triclinic NbTiAgO<sub>5</sub> (space group P-1) was studied in r2SCAN, where its crystal density equals 5.39 g/cc, its ΔE vs. competing phases equals 5 meV/atom and its cohesion energy equals 6.08 eV/atom.
Within r2SCAN, cubic CoFe<sub>2</sub>Zr<sub>3</sub>O (space group Fd-3m) is found to have a crystal density of 7.38 g/cc, a ΔE vs. competing phases of 56 meV/atom, a cohesion energy of 5.80 eV/atom and a D(E<sub>F</sub>) of 0.48 per eV per atom.
monoclinic ZrBa<sub>2</sub>O<sub>4</sub> (space group P2<sub>1</sub>/c) was studied in r2SCAN, where its computed bandgap equals 3.5 eV.
Within r2SCAN, Zn2InO4 (space group P-1) is found to have a V/N of 13 Å3/atom.
Cs4(OCN)Cl3 (space group I4mm) was studied in HSE06, where its computed bandgap equals 5.6 eV.
Within r2SCAN, a (10-11)-oriented rhombohedral Hg<sub>3</sub>Na<sub>2</sub>Ge<sub>2</sub> surface (space group R-3m) (remark: may be polar) is found to have a specific surface energy of 0.3 J/m2.
tetragonal Al<sub>2</sub>Pd<sub>2</sub>Ba (space group I4/mmm) was studied in r2SCAN, where its computed bandgap equals 0.0 eV.
Within HSEsol, Cu15O12(AsO4)2 (space group P-1) is found to have a largest site-resolved magnetic moment of 0.77 μ_B and a μ_0M_s of 0.00 T.
Within r2SCAN, a (10-12)-oriented hexagonal WTi<sub>2</sub>B<sub>2</sub>C<sub>2</sub> surface (space group P-6m2) is found to have a specific surface energy of 2.6 J/m2.
Within r2SCAN, orthorhombic Ag<sub>2</sub>Ca<sub>2</sub>O<sub>3</sub> (space group Cmme) (spin-unpolarized) is found to have a formation energy per atom of -1.8 eV/atom.
Within r2SCAN, rhombohedral IrCo<sub>6</sub> (space group R-3m) is found to have a largest site-resolved magnetic moment of 2.07 μ_B, a μ_0M_s of 1.79 T, a modulus of the electron spin polarization P(E<sub>F</sub>) of 55 % and an energy by which FM order is favored over the best competing order of 44 meV per magnetic atom.
Within DD-r²SCANH, MgAl2O4 (space group R3m) is found to have a computed bandgap of 7.7 eV.
Within r2SCAN, YScTiO5 (space group Pbam) is found to have a V/N of 12 Å3/atom.
Within r2SCAN, MnIr3 (space group I4/mmm) is found to have a crystal density of 18.80 g/cc, a cohesion energy of 6.39 eV/atom and a D(E<sub>F</sub>) of 0.883 per eV per atom.
Within r²SCAN+rVV10, Cs3InBi2 (space group Ibam) is found to have a crystal density of 5.35 g/cc, a ΔE vs. competing phases of 16 meV/atom and a cohesion energy of 2.22 eV/atom.
Within r2SCAN, orthorhombic BeB<sub>2</sub>C<sub>2</sub> (space group Pmmn) is found to have a shear modulus of elasticity of 164 GPa and an E of 386 GPa.
monoclinic Ni<sub>2</sub>WV (space group P2<sub>1</sub>/m) (spin-unpolarized) was studied in r2SCAN, where its computed bandgap equals 0.0 eV.
BaGe(BO3)2 (space group R-3c) was studied in HSE06, where its computed bandgap equals 6.2 eV.
K2Mg3SiAs4 (space group C222) was studied in AFQMC on cohesion (against r²SCAN+rVV10), where its change in cohesive energy on going from DFT to auxiliary-field QMC equals -0.17 eV/atom.
Within r²SCAN+U+rVV10, monoclinic WMn<sub>2</sub>O<sub>7</sub> (space group Cc) is found to have a formation energy per atom of -1.9 eV/atom.
Within r²SCAN+rVV10, hexagonal Cu<sub>3</sub>NiCo<sub>2</sub>As<sub>3</sub> (space group P6<sub>3</sub>/mmc) is found to have a crystal density of 8.81 g/cc, a ΔE vs. competing phases of 265 meV/atom, a cohesion energy of 3.97 eV/atom and a D(E<sub>F</sub>) of 0.48 per eV per atom.
hexagonal Tm<sub>2</sub>S<sub>3</sub> (space group P6<sub>3</sub>/mcm) was studied in r2SCAN, where its shear modulus of elasticity equals 30 GPa and its E equals 68 GPa.
Within r2SCAN, monoclinic Ga<sub>3</sub>Cr<sub>2</sub>Si (space group P2) is found to have a V/N of 16 Å3/atom.
cubic Al<sub>4</sub>Co<sub>8</sub>NbTi<sub>3</sub> (space group Pm-3m) was studied in PBEsol, where its largest site-resolved magnetic moment equals 0.69 μ_B, its μ_0M_s equals 0.30 T, its modulus of the electron spin polarization P(E<sub>F</sub>) equals 78 % and its energy by which FM order is favored over the best competing order equals 19 meV per magnetic atom.